r²SCAN+rVV10 gives the reaction Ga(C2H5)3(g) → Ga(C2H5)2* + C2H5* (dissociative adsorption; Ga(C2H5)2 goes to the N atom and C2H5 to the In atom) at two bonded surface atoms (bare In and bare N) on clean InN (10-10) (slab model with a 1.61 nm² lateral cell) a d_Ga-N (new bond, final state) of 1.88 Å and a d_C-In (new bond, final state) of 2.19 Å.